Calculated properties

a mean-field microkinetic model on rev-vdW-DF2 (worse than guessing on published processes) run on thermal ALD of Rh on Rh(111) from [RhCl(PF3)2]2, then Zn(C2H5)2, doses: 10 Pa for 2 s then 100 Pa for 10 s, with 5 s purges (remark: this model missed its lab check; saturation is unsure, as dense layers rebuild the surface; no growth of Rh, with solid C favoured; that may be false, as this functional puts deposition too far uphill) finished: net growth per cycle of rhodium at a deposition temperature of 200 °C = 0.013 atoms/nm²